Relaxed structures from a DFT study of Ru substituting for Co at the Σ9 (221)[1-10] symmetric tilt grain boundary in fluorite CoSi2

They can include metastable forms and reference structures, such as a clean host or a free molecule. Learned potentials proposed many of the starting structures, and made any amorphous part.

A periodic cell (Co83RuSi168), relaxed in r2SCAN with the first 42 atoms held:
252
Lattice="11.276 0 0 0 11.276 0 0 0 24.9794" pbc="T T T"
Si 0.94 6.16 0.242
Si 4.698 6.16 0.242
Si 8.457 6.16 0.242
Co 2.819 4.987 0.597
Co 6.578 4.987 0.597
Co 10.336 4.987 0.597
Si 0.94 3.656 0.816
Si 4.698 3.656 0.816
Si 8.457 3.656 0.816
Si 2.819 9.243 1.074
Si 6.578 9.243 1.074
Si 10.336 9.243 1.074
Co 0.94 8.095 1.354
Co 4.698 8.095 1.354
Co 8.457 8.095 1.354
Si 2.819 6.859 1.876
Si 6.578 6.859 1.876
Si 10.336 6.859 1.876
Si 0.94 1.265 1.994
Si 4.698 1.265 1.994
Si 8.457 1.265 1.994
Si 0.94 6.903 22.986
Si 4.698 6.903 22.986
Si 8.457 6.903 22.986
Si 2.819 1.221 23.104
Si 6.578 1.221 23.104
Si 10.336 1.221 23.104
Co 0.94 2.457 23.626
Co 4.698 2.457 23.626
Co 8.457 2.457 23.626
Si 2.819 3.605 23.905
Si 6.578 3.605 23.905
Si 10.336 3.605 23.905
Si 0.94 9.294 24.164
Si 4.698 9.294 24.164
Si 8.457 9.294 24.164
Co 2.819 10.625 24.382
Co 6.578 10.625 24.382
Co 10.336 10.625 24.382
Si 0.94 0.522 24.738
Si 4.698 0.522 24.738
Si 8.457 0.522 24.738
Co 2.827 0.002 2.102
Co 6.585 0.002 2.101
Co 10.345 0.002 2.102
Si 2.842 4.386 2.749
Si 6.601 4.38 2.747
Si 10.36 4.382 2.748
Si 0.958 9.982 2.718
Si 4.714 9.983 2.716
Si 8.474 9.984 2.712
Co 0.963 3.135 3.11
Co 4.718 3.134 3.108
Co 8.48 3.133 3.111
Si 2.841 1.868 3.575
Si 6.598 1.869 3.572
Si 10.361 1.869 3.575
Si 0.973 7.5 3.615
Si 4.731 7.5 3.615
Si 8.491 7.499 3.613
Co 2.855 6.271 4.075
Co 6.614 6.265 4.067
Co 10.372 6.267 4.07
Si 2.863 10.661 4.414
Si 6.621 10.66 4.408
Si 10.385 10.66 4.409
Si 0.98 5.004 4.494
Si 4.737 5.003 4.491
Si 8.497 5.002 4.494
Co 0.991 9.41 4.886
Co 4.747 9.411 4.884
Co 8.508 9.414 4.878
Si 1.004 2.524 5.355
Si 4.758 2.521 5.352
Si 8.522 2.516 5.355
Si 2.875 8.151 5.399
Si 6.634 8.154 5.374
Si 10.392 8.152 5.384
Co 2.882 1.257 5.765
Co 6.638 1.253 5.759
Co 10.41 1.251 5.764
Si 8.525 0.006 6.209
Si 1.014 11.268 6.242
Si 4.762 11.273 6.231
Si 2.897 5.643 6.271
Si 6.659 5.63 6.258
Si 10.415 5.635 6.262
Co 1.021 4.384 6.718
Co 4.78 4.381 6.71
Co 8.54 4.375 6.716
Si 2.904 3.118 7.121
Si 6.661 3.112 7.118
Si 10.424 3.111 7.12
Si 1.029 8.765 7.102
Si 4.788 8.764 7.101
Si 8.553 8.771 7.092
Co 2.912 7.513 7.625
Co 6.683 7.505 7.582
Co 10.432 7.506 7.602
Si 2.92 0.635 7.99
Si 6.671 0.628 7.983
Si 10.458 0.624 7.989
Si 8.569 6.246 8.052
Si 1.035 6.254 8.071
Si 4.806 6.256 8.053
Co 4.787 10.639 8.434
Co 8.57 10.657 8.402
Co 1.069 10.626 8.452
Si 6.697 9.426 8.847
Si 1.067 3.764 8.899
Si 4.83 3.76 8.891
Si 8.585 3.761 8.901
Si 2.933 9.392 8.934
Si 10.444 9.416 8.877
Co 2.939 2.513 9.37
Co 6.7 2.498 9.361
Co 10.465 2.497 9.36
Si 1.065 1.253 9.741
Si 4.812 1.262 9.738
Si 8.581 1.258 9.733
Si 6.762 6.918 9.73
Si 2.936 6.892 9.773
Si 10.452 6.931 9.767
Co 4.866 5.619 10.334
Co 1.065 5.622 10.371
Co 8.606 5.62 10.394
Si 2.974 4.397 10.484
Si 6.735 4.36 10.496
Si 10.478 4.365 10.475
Si 4.857 10.094 10.63
Si 8.599 10.095 10.609
Si 1.079 10.047 10.658
Co 10.443 8.836 11.127
Co 6.751 8.86 11.083
Si 5.02 7.616 11.289
Si 8.58 7.668 11.402
Si 0.919 7.588 11.475
Ru 2.992 8.668 11.509
Si 2.928 2.03 11.67
Si 6.699 1.994 11.652
Si 10.454 1.997 11.659
Co 1.082 0.68 11.893
Co 4.852 0.688 11.898
Co 8.608 0.688 11.9
Si 6.756 10.766 12.259
Si 10.498 10.77 12.259
Si 2.985 10.87 12.323
Si 2.625 5.054 12.715
Si 10.112 5.072 12.689
Si 6.369 5.159 12.688
Co 4.474 6.387 12.986
Co 0.742 6.183 13.12
Co 8.299 6.289 13.073
Si 6.488 7.633 13.313
Si 10.23 7.584 13.328
Si 0.863 2.015 13.589
Si 4.614 2.033 13.592
Si 8.349 2.039 13.587
Si 2.58 7.454 13.561
Co 6.471 3.22 13.821
Co 2.742 3.171 13.88
Co 10.244 3.161 13.851
Si 4.588 4.469 14.317
Si 0.841 4.362 14.41
Si 8.357 4.419 14.36
Si 2.709 9.932 14.444
Si 6.456 10.03 14.473
Si 10.228 10.006 14.469
Co 8.352 0 14.588
Co 0.848 11.25 14.59
Co 4.571 11.264 14.602
Si 2.725 1.276 15.219
Si 6.478 1.299 15.192
Si 10.248 1.273 15.209
Si 4.584 6.907 15.212
Si 8.353 6.893 15.23
Si 0.809 6.864 15.275
Co 6.465 8.147 15.584
Co 10.228 8.14 15.605
Co 2.691 8.125 15.695
Si 2.741 3.774 16.118
Si 6.488 3.784 16.089
Si 10.244 3.768 16.112
Si 0.827 9.409 16.081
Si 4.579 9.403 16.075
Si 8.347 9.409 16.058
Co 4.617 5.024 16.528
Co 0.854 4.993 16.587
Co 8.371 5.011 16.553
Si 0.867 0.606 16.904
Si 4.621 0.614 16.903
Si 8.378 0.614 16.897
Si 2.735 6.251 17.029
Si 6.497 6.28 16.983
Si 10.246 6.268 17.005
Co 2.747 1.862 17.386
Co 6.503 1.872 17.363
Co 10.262 1.855 17.376
Si 6.507 8.752 17.839
Si 0.868 3.11 17.893
Si 4.63 3.138 17.869
Si 8.388 3.125 17.875
Si 2.751 8.757 17.897
Si 10.265 8.751 17.851
Co 8.385 10.017 18.25
Co 0.866 10.022 18.27
Co 4.638 10.024 18.263
Si 6.516 0.004 18.708
Si 4.646 5.639 18.744
Si 2.755 11.267 18.714
Si 10.264 11.27 18.716
Si 0.885 5.641 18.775
Si 8.402 5.641 18.753
Co 2.77 6.889 19.241
Co 6.525 6.896 19.209
Co 10.282 6.896 19.221
Si 2.777 2.517 19.597
Si 6.534 2.515 19.584
Si 10.291 2.511 19.592
Si 0.886 8.161 19.631
Si 4.651 8.162 19.627
Si 8.402 8.164 19.622
Co 0.898 3.771 20.103
Co 4.66 3.777 20.091
Co 8.417 3.775 20.092
Si 0.905 10.642 20.49
Si 4.667 10.643 20.486
Si 8.421 10.64 20.476
Si 2.783 5.019 20.579
Si 6.541 5.026 20.565
Si 10.297 5.023 20.572
Co 2.788 0.628 20.909
Co 6.547 0.632 20.905
Co 10.301 0.627 20.91
Si 0.908 1.858 21.367
Si 4.67 1.863 21.363
Si 8.426 1.863 21.364
Si 2.803 7.509 21.418
Si 6.56 7.507 21.402
Si 10.317 7.509 21.408
Co 0.92 8.774 21.874
Co 4.681 8.774 21.871
Co 8.437 8.773 21.868
Si 2.798 10.02 22.234
Si 6.557 10.023 22.232
Si 10.312 10.02 22.234
Si 0.926 4.345 22.268
Si 4.686 4.345 22.261
Si 8.443 4.345 22.262
Co 2.814 5.64 22.885
Co 6.572 5.64 22.874
Co 10.331 5.641 22.878

A periodic cell (Co83RuSi168), relaxed in r2SCAN with the first 42 atoms held:
252
Lattice="11.276 0 0 0 11.276 0 0 0 24.9794" pbc="T T T"
Si 0.94 6.16 0.242
Si 4.698 6.16 0.242
Si 8.457 6.16 0.242
Co 2.819 4.987 0.597
Co 6.578 4.987 0.597
Co 10.336 4.987 0.597
Si 0.94 3.656 0.816
Si 4.698 3.656 0.816
Si 8.457 3.656 0.816
Si 2.819 9.243 1.074
Si 6.578 9.243 1.074
Si 10.336 9.243 1.074
Co 0.94 8.095 1.354
Co 4.698 8.095 1.354
Co 8.457 8.095 1.354
Si 2.819 6.859 1.876
Si 6.578 6.859 1.876
Si 10.336 6.859 1.876
Si 0.94 1.265 1.994
Si 4.698 1.265 1.994
Si 8.457 1.265 1.994
Si 0.94 6.903 22.986
Si 4.698 6.903 22.986
Si 8.457 6.903 22.986
Si 2.819 1.221 23.104
Si 6.578 1.221 23.104
Si 10.336 1.221 23.104
Co 0.94 2.457 23.626
Co 4.698 2.457 23.626
Co 8.457 2.457 23.626
Si 2.819 3.605 23.905
Si 6.578 3.605 23.905
Si 10.336 3.605 23.905
Si 0.94 9.294 24.164
Si 4.698 9.294 24.164
Si 8.457 9.294 24.164
Co 2.819 10.625 24.382
Co 6.578 10.625 24.382
Co 10.336 10.625 24.382
Si 0.94 0.522 24.738
Si 4.698 0.522 24.738
Si 8.457 0.522 24.738
Co 2.825 0.008 2.088
Co 6.583 0.007 2.102
Co 10.343 0.01 2.096
Si 0.952 9.99 2.712
Si 4.711 9.99 2.714
Si 8.471 9.991 2.71
Si 2.838 4.392 2.75
Si 6.6 4.393 2.752
Si 10.352 4.401 2.757
Co 0.953 3.145 3.104
Co 4.72 3.142 3.105
Co 8.475 3.14 3.112
Si 2.836 1.887 3.551
Si 6.598 1.88 3.583
Si 10.354 1.881 3.583
Si 0.97 7.522 3.621
Si 4.726 7.521 3.62
Si 8.484 7.519 3.617
Co 2.852 6.28 4.071
Co 6.608 6.284 4.072
Co 10.367 6.292 4.084
Si 2.853 10.691 4.4
Si 6.614 10.687 4.41
Si 10.37 10.69 4.407
Si 0.97 5.017 4.5
Si 4.737 5.013 4.496
Si 8.491 5.019 4.496
Co 0.979 9.449 4.887
Co 4.736 9.45 4.892
Co 8.496 9.442 4.88
Si 4.752 2.546 5.35
Si 8.505 2.548 5.362
Si 0.982 2.558 5.351
Si 2.86 8.178 5.367
Si 6.62 8.181 5.364
Si 10.38 8.183 5.39
Co 2.864 1.294 5.733
Co 6.624 1.274 5.787
Co 10.389 1.282 5.787
Si 0.99 0.028 6.239
Si 4.749 0.031 6.241
Si 8.511 0.026 6.23
Si 2.888 5.641 6.258
Si 6.645 5.665 6.27
Si 10.403 5.697 6.288
Co 0.996 4.406 6.728
Co 4.782 4.388 6.723
Co 8.534 4.413 6.721
Si 2.891 3.158 7.125
Si 1.02 8.824 7.091
Si 4.757 8.822 7.103
Si 8.518 8.808 7.077
Si 6.67 3.138 7.16
Si 10.4 3.145 7.159
Co 2.893 7.519 7.569
Co 6.638 7.57 7.579
Co 10.42 7.604 7.634
Si 2.886 0.713 7.889
Si 6.663 0.67 8.011
Si 10.396 0.674 7.998
Si 1.013 6.305 8.035
Si 4.78 6.287 8.036
Si 8.534 6.319 8.024
Co 8.529 10.669 8.438
Co 1.057 10.701 8.491
Co 4.705 10.723 8.509
Si 2.905 9.356 8.829
Si 1.037 3.847 8.92
Si 4.839 3.793 8.916
Si 8.589 3.837 8.915
Si 6.644 9.437 8.872
Si 10.421 9.482 8.909
Co 2.931 2.538 9.389
Co 6.786 2.538 9.447
Co 10.427 2.537 9.479
Si 0.969 1.397 9.643
Si 4.914 1.381 9.745
Si 6.669 6.952 9.743
Si 2.922 6.96 9.76
Si 10.438 7.018 9.787
Si 8.6 1.222 9.857
Co 4.802 5.678 10.28
Co 1.026 5.753 10.314
Co 8.593 5.761 10.281
Ru 2.777 0.136 10.441
Si 2.917 4.473 10.47
Si 6.726 4.483 10.493
Si 10.438 4.495 10.481
Si 0.954 9.956 10.624
Si 4.931 9.977 10.64
Si 8.511 9.996 10.566
Co 2.913 8.851 11.13
Co 6.705 8.761 11.16
Si 4.779 7.63 11.433
Si 0.967 7.708 11.495
Si 8.63 7.693 11.469
Co 10.386 9.174 11.584
Si 6.814 1.922 11.694
Si 10.4 2.072 11.732
Si 3.051 2.152 11.712
Co 4.947 0.64 11.853
Co 8.895 0.367 12.008
Si 6.848 10.73 12.297
Si 11.175 11.142 12.45
Si 3.399 10.504 12.543
Si 2.76 5.026 12.743
Si 10.309 5.022 12.749
Si 6.523 5.011 12.755
Co 8.427 6.199 13.045
Co 0.906 6.232 13.085
Co 4.644 6.202 13.08
Si 6.552 7.521 13.301
Si 2.802 7.56 13.318
Si 10.305 7.527 13.374
Si 0.891 1.895 13.466
Si 4.695 1.949 13.59
Si 8.469 1.911 13.572
Co 2.752 3.037 13.804
Co 6.586 3.069 13.859
Co 10.323 3.111 13.882
Si 10.166 9.901 14.231
Si 0.91 4.346 14.375
Si 4.657 4.315 14.353
Si 8.434 4.343 14.364
Si 6.478 9.934 14.479
Si 2.647 9.961 14.598
Co 0.796 11.202 14.598
Co 4.58 11.175 14.564
Co 8.336 11.186 14.628
Si 2.717 1.212 15.205
Si 6.502 1.204 15.225
Si 10.251 1.207 15.229
Si 0.873 6.833 15.242
Si 4.627 6.826 15.227
Si 8.399 6.832 15.205
Co 2.743 8.073 15.625
Co 6.506 8.066 15.587
Co 10.258 8.098 15.6
Si 2.763 3.716 16.083
Si 6.539 3.72 16.102
Si 10.295 3.725 16.115
Si 0.804 9.344 16.088
Si 4.623 9.332 16.082
Si 8.388 9.344 16.07
Co 4.644 4.943 16.539
Co 0.895 4.963 16.566
Co 8.412 4.967 16.554
Si 0.864 0.569 16.921
Si 4.634 0.562 16.903
Si 8.393 0.558 16.912
Si 2.774 6.217 17.003
Si 6.524 6.215 16.989
Si 10.288 6.229 16.991
Co 2.757 1.815 17.369
Co 6.513 1.816 17.383
Co 10.27 1.821 17.393
Si 6.53 8.706 17.833
Si 10.279 8.716 17.846
Si 0.887 3.082 17.883
Si 4.642 3.077 17.879
Si 8.399 3.086 17.878
Si 2.761 8.708 17.856
Co 0.889 9.981 18.268
Co 4.649 9.976 18.254
Co 8.403 9.974 18.263
Si 4.661 5.605 18.738
Si 2.772 11.231 18.719
Si 6.528 11.229 18.72
Si 10.283 11.227 18.723
Si 0.903 5.611 18.755
Si 8.423 5.611 18.751
Co 2.786 6.86 19.223
Co 6.539 6.86 19.211
Co 10.301 6.867 19.215
Si 2.784 2.487 19.585
Si 6.543 2.489 19.592
Si 10.301 2.494 19.598
Si 0.905 8.129 19.63
Si 4.663 8.13 19.627
Si 8.417 8.127 19.628
Co 0.909 3.748 20.096
Co 4.665 3.748 20.091
Co 8.423 3.751 20.093
Si 0.913 10.623 20.483
Si 4.672 10.62 20.474
Si 8.429 10.622 20.479
Si 2.791 4.998 20.572
Si 6.547 5 20.567
Si 10.307 5.001 20.567
Co 2.795 0.611 20.907
Co 6.552 0.61 20.91
Co 10.31 0.612 20.91
Si 0.918 1.842 21.37
Si 4.675 1.843 21.368
Si 8.432 1.844 21.368
Si 2.807 7.495 21.403
Si 6.564 7.494 21.397
Si 10.323 7.497 21.4
Co 0.926 8.764 21.87
Co 4.685 8.765 21.867
Co 8.442 8.764 21.867
Si 2.804 10.009 22.235
Si 6.561 10.007 22.236
Si 10.32 10.006 22.236
Si 0.93 4.339 22.26
Si 4.688 4.338 22.258
Si 8.446 4.339 22.259
Co 2.815 5.636 22.876
Co 6.573 5.635 22.871
Co 10.332 5.636 22.87

A slab (Co83RuSi168), relaxed in r2SCAN with the first 42 atoms held:
252
Lattice="11.276 0 0 0 11.276 0 0 0 37.57" pbc="T T F"
Si 0.838 6.887 16.794
Si 4.597 6.887 16.794
Si 8.356 6.887 16.794
Si 2.748 1.218 16.913
Si 6.507 1.218 16.913
Si 10.266 1.218 16.913
Co 0.875 2.453 17.428
Co 4.633 2.453 17.428
Co 8.392 2.453 17.428
Si 2.754 3.601 17.701
Si 6.513 3.601 17.701
Si 10.271 3.601 17.701
Si 0.875 9.292 17.97
Si 4.634 9.292 17.97
Si 8.392 9.292 17.97
Co 2.731 10.625 18.199
Co 6.49 10.625 18.199
Co 10.249 10.625 18.199
Si 0.838 0.519 18.541
Si 4.596 0.519 18.541
Si 8.355 0.519 18.541
Si 1.045 6.157 19.025
Si 4.804 6.157 19.025
Si 8.562 6.157 19.025
Co 2.91 4.987 19.367
Co 6.669 4.987 19.367
Co 10.427 4.987 19.367
Si 1.008 3.654 19.596
Si 4.766 3.654 19.596
Si 8.525 3.654 19.596
Si 2.888 9.239 19.865
Si 6.646 9.239 19.865
Si 10.405 9.239 19.865
Co 1.008 8.091 20.138
Co 4.767 8.091 20.138
Co 8.525 8.091 20.138
Si 2.893 6.856 20.653
Si 6.652 6.856 20.653
Si 10.41 6.856 20.653
Si 1.044 1.249 20.772
Si 4.803 1.249 20.772
Si 8.562 1.249 20.772
Si 2.746 5.025 6.49
Si 6.505 5.025 6.49
Si 10.264 5.025 6.49
Co 0.866 6.329 6.802
Co 4.625 6.329 6.802
Co 8.384 6.329 6.802
Si 2.746 7.516 7.315
Si 6.505 7.516 7.315
Si 10.263 7.516 7.315
Si 0.866 1.933 7.373
Si 4.625 1.933 7.373
Si 8.383 1.933 7.373
Co 2.745 3.151 7.701
Co 6.503 3.151 7.701
Co 10.262 3.151 7.701
Si 0.866 4.427 8.097
Si 4.624 4.427 8.097
Si 8.383 4.427 8.098
Si 2.745 10.047 8.156
Si 6.503 10.046 8.155
Si 10.262 10.047 8.155
Co 0.865 11.25 8.526
Co 4.624 11.249 8.526
Co 8.382 11.249 8.526
Si 2.745 1.252 8.993
Si 6.503 1.252 8.993
Si 10.262 1.252 8.993
Si 0.867 6.91 9.006
Si 4.626 6.91 9.006
Si 8.385 6.91 9.006
Co 2.747 8.149 9.486
Co 6.505 8.149 9.487
Co 10.264 8.149 9.486
Si 2.744 3.779 9.894
Si 6.503 3.779 9.894
Si 10.262 3.779 9.894
Si 0.866 9.4 9.897
Si 4.625 9.4 9.897
Si 8.383 9.4 9.897
Co 0.864 5.032 10.329
Co 4.623 5.033 10.329
Co 8.382 5.032 10.329
Si 0.863 0.621 10.74
Si 4.621 0.621 10.74
Si 8.38 0.621 10.74
Si 2.743 6.265 10.802
Si 6.501 6.265 10.802
Si 10.26 6.265 10.802
Co 2.741 1.881 11.197
Co 6.5 1.881 11.197
Co 10.258 1.881 11.197
Si 0.86 3.138 11.651
Si 4.619 3.138 11.651
Si 8.378 3.138 11.651
Si 2.74 8.771 11.697
Si 6.498 8.771 11.697
Si 10.257 8.771 11.697
Co 0.861 10.029 12.105
Co 4.62 10.029 12.105
Co 8.378 10.03 12.105
Si 2.74 0.002 12.517
Si 6.499 0.002 12.517
Si 10.257 0.002 12.517
Si 0.859 5.642 12.553
Si 4.618 5.642 12.553
Si 8.377 5.642 12.553
Co 2.738 6.887 13.025
Co 6.496 6.887 13.025
Co 10.255 6.887 13.025
Si 2.737 2.52 13.41
Si 6.496 2.52 13.41
Si 10.255 2.52 13.41
Si 0.857 8.156 13.439
Si 4.615 8.156 13.439
Si 8.374 8.156 13.439
Co 0.856 3.772 13.885
Co 4.615 3.772 13.885
Co 8.373 3.772 13.885
Si 0.859 10.638 14.316
Si 4.617 10.638 14.316
Si 8.376 10.638 14.316
Si 2.733 5.018 14.364
Si 6.492 5.018 14.365
Si 10.251 5.018 14.364
Co 2.738 0.628 14.717
Co 6.496 0.627 14.717
Co 10.255 0.628 14.717
Si 0.858 1.862 15.166
Si 4.616 1.861 15.167
Si 8.375 1.861 15.167
Si 2.726 7.504 15.214
Si 6.485 7.504 15.214
Si 10.244 7.504 15.214
Co 0.851 8.763 15.686
Co 4.61 8.763 15.686
Co 8.369 8.763 15.686
Si 2.732 10.016 16.049
Si 6.491 10.016 16.049
Si 10.249 10.016 16.049
Si 0.854 4.339 16.059
Si 4.612 4.339 16.059
Si 8.372 4.34 16.059
Co 2.721 5.629 16.664
Co 6.481 5.628 16.666
Co 10.24 5.629 16.665
Co 2.921 11.269 20.896
Co 6.68 11.268 20.893
Co 10.438 11.268 20.897
Si 2.91 4.376 21.516
Si 6.668 4.376 21.518
Si 10.425 4.376 21.516
Si 1.031 9.978 21.51
Si 4.788 9.98 21.502
Si 8.549 9.98 21.502
Co 1.032 3.126 21.879
Co 4.79 3.124 21.881
Co 8.55 3.124 21.881
Si 6.676 1.866 22.35
Si 2.916 1.864 22.36
Si 10.436 1.864 22.361
Si 1.026 7.503 22.401
Si 4.784 7.496 22.398
Si 8.544 7.497 22.399
Co 2.905 6.263 22.847
Co 6.665 6.262 22.848
Co 10.425 6.264 22.847
Si 1.029 5.001 23.248
Si 2.911 10.661 23.204
Si 6.672 10.656 23.197
Si 10.432 10.661 23.204
Si 4.785 4.997 23.258
Si 8.547 4.997 23.259
Co 1.034 9.416 23.691
Co 4.79 9.412 23.672
Co 8.554 9.412 23.672
Si 1.035 2.517 24.123
Si 4.793 2.514 24.129
Si 8.554 2.514 24.13
Si 6.671 8.161 24.143
Si 2.914 8.156 24.154
Si 10.428 8.157 24.155
Co 6.673 1.249 24.537
Co 2.91 1.249 24.553
Co 10.437 1.249 24.554
Si 4.795 0.004 25.011
Si 8.552 0.005 25.011
Si 2.919 5.642 25.047
Si 6.673 5.631 25.048
Si 10.427 5.642 25.047
Si 1.036 11.272 25.042
Co 1.035 4.391 25.454
Co 4.789 4.381 25.472
Co 8.559 4.38 25.473
Si 2.925 3.118 25.903
Si 6.674 3.127 25.874
Si 10.424 3.118 25.905
Si 1.036 8.783 25.921
Si 4.793 8.778 25.902
Si 8.557 8.777 25.902
Co 6.676 7.525 26.345
Co 2.917 7.521 26.365
Co 10.434 7.521 26.366
Si 2.926 0.647 26.776
Si 6.676 0.624 26.762
Si 10.424 0.646 26.776
Si 1.038 6.269 26.824
Si 4.804 6.262 26.819
Si 8.548 6.262 26.82
Co 4.794 10.665 27.232
Co 8.56 10.665 27.232
Co 1.038 10.657 27.281
Si 1.039 3.766 27.587
Si 4.796 3.757 27.686
Si 8.557 3.756 27.686
Si 2.922 9.398 27.684
Si 6.678 9.405 27.661
Si 10.434 9.398 27.685
Co 2.903 2.512 28.144
Co 6.677 2.499 28.073
Co 10.452 2.511 28.146
Si 1.042 1.209 28.523
Si 6.676 6.901 28.549
Si 4.799 1.274 28.555
Si 8.556 1.274 28.555
Si 2.921 6.895 28.564
Si 10.431 6.894 28.564
Co 1.039 5.601 29.041
Co 4.815 5.634 29.039
Co 8.537 5.633 29.041
Si 6.676 4.394 29.402
Si 4.814 10.048 29.438
Si 8.539 10.046 29.438
Si 3.005 4.481 29.503
Si 10.35 4.485 29.508
Si 1.038 10.117 29.552
Ru 1.038 3.117 29.921
Co 2.899 8.784 29.891
Co 6.677 8.778 29.857
Co 10.455 8.783 29.892
Si 1.04 7.555 30.138
Si 4.794 7.585 30.199
Si 8.561 7.585 30.2
Si 6.678 1.853 30.265
Si 3.016 1.933 30.418
Si 10.339 1.93 30.418
Co 4.779 0.683 30.759
Co 8.575 0.681 30.757
Si 3.055 10.589 31.104
Si 10.299 10.587 31.105
Si 6.678 10.676 31.056
